Calculated properties

[r2SCAN molecular dynamics] Sb2Te3, PKA on the Te sublattice, tetradymite structure, primary knock-on with 6 Sb bonds, 140 atoms at 0 K, r2SCAN+rVV10 cell, initial momentum along [-0.35 1 -0.65 0.03], 36° from the nearest bonded neighbour, 0.9 Å impact parameter on the Te atom 4.2 Å ahead (remark: not checked against measurements; from the kinematics of one head-on collision with a free atom): threshold H ion energy for any lasting displacement damage = 334 eV, threshold He ion energy for any lasting displacement damage = 88.2 eV, threshold B ion energy for any lasting displacement damage = 36.1 eV, threshold F ion energy for any lasting displacement damage = 23.0 eV, threshold Ar ion energy for any lasting displacement damage = 14.3 eV, threshold As ion energy for any lasting displacement damage = 11.2 eV
[r2SCAN molecular dynamics] GaSb (F-43m), PKA on the Sb sublattice, primary knock-on atom with 4 bonds to gallium, 0 K simulation cell of 144 atoms, launched roughly 3° off [100] and 52° from head-on toward a bonded neighbor, launch line passing 2.0 Å from the gallium atom 4.7 Å ahead (remark: not checked against measurements; the atoms were still rearranging at a trajectory's end; from the kinematics of one head-on collision with a free atom): threshold H ion energy for any lasting displacement damage = 384 eV, threshold He ion energy for any lasting displacement damage = 101 eV, threshold B ion energy for any lasting displacement damage = 41.7 eV, threshold F ion energy for any lasting displacement damage = 26.8 eV, threshold Ar ion energy for any lasting displacement damage = 16.8 eV, threshold As ion energy for any lasting displacement damage = 13.3 eV